DFT results

## gaseous Rh(hfac)(C2H4), name: (ethylene)(hexafluoroacetylacetonato)rhodium
ωB97M-V//ωB97X-D3(BJ) results
proportion of Rh 4d character in the vertically ionised molecular orbital: 88 %
proportion of Rh 5s character in the vertically ionised molecular orbital: 5 %
RMS radius of the orbital vacated by vertical ionization: 1.1 Å

## gaseous Rh(OMe), name: methoxorhodium
ωB97M-V//ωB97X-D3(BJ) results
proportion of Rh 4d character in the vertically ionised molecular orbital: 99 %
RMS radius of the orbital vacated by vertical ionization: 1.0 Å